Computed values

Q: What does r2SCAN on HSE06 geometries give for Ca on Al's site next to Sc on Al's site in wurtzite AlN [P63mc] (charge +1, spin 1, about Cs symmetry, nucleus: Al with 4 N at 1.86 to 1.90 Å, 1.9 Å from the atom with the most spin, mean of 2 alike) (remark: the isotropic part lacks core polarization)?
A: The a_iso(²⁷Al) is -11.7 MHz and the ²⁷Al anisotropic hyperfine constant b (A∥ = a + 2b) is 0.30 MHz.

Task: estimate the DD-PBE0 on HSE06 geometries result for the (Hᵢ–v_O) defect complex in θ-Al₂O₃ (charge 0, spin 1/2, on the O site with 3 Al at a mean 1.79 Å, about Cs symmetry, nucleus: Al with 6 O at 1.85 to 2.00 Å, 3.25 Å from the atom with the most spin, mean of 2 alike) (remark: this charge is never the stable one; the isotropic part lacks core polarization).
Answer: a_iso(²⁷Al) 16.3 MHz and ²⁷Al anisotropic hyperfine constant b (A∥ = a + 2b) 1.15 MHz